Compound & Space group & Method & Result \\
\hline
Y8GaTe4S3 & R-3m & r2SCAN+rVV10 & L* 63; redness (a*) 8; yellowness (b*) 3; CIELAB chroma 9 \\
Ba4NiFe3O12 & R-3m & r2SCAN+U & magnetic moment 0.60 μB per atom \\
PmTb3S6 & P21/m, no. 11 & r2SCAN shifted to the HSE06 gap & refractive index extrapolated to infinite wavelength 2.50; ion-clamped dielectric constant 6.27; RI at 589 nm 2.68; birefringence Δn at long wavelengths 0.028; Δn(589 nm) 0.041; direct absorption onset at α = 1 μm⁻¹ 2.45 eV \\
CaCu(SeO3)2 & C2/c & r2SCAN+U & maximum sphere-projected spin moment 0.68 μB; stabilization energy of the best altermagnetic state over the best competing magnetic state -3.8 meV per magnetic atom \\
Ac2MnScO6 & P4/mmm, no. 123 & HSE06 & calculated Eg 0.00 eV \\
Y2Ni5Si4 & Fmmm, no. 69 & r2SCAN & electric field gradient Vzz at Y 4.58 ×10²¹ V/m²; asymmetry parameter of the electric field gradient at Y 0.13; electric field gradient Vzz at Si 4.10 ×10²¹ V/m²; asymmetry parameter of the electric field gradient at Si 0.82 \\
BaGd2Si3O10 & P21/m, no. 11 & HSE06 & calculated minimum vertical gap between the valence and conduction bands 6.56 eV \\
InPuCl4 & C2/c, no. 15 & r2SCAN+U & convex hull distance ΔE_hull 39 meV atom⁻¹; ρ 4.31 g/cm^3 \\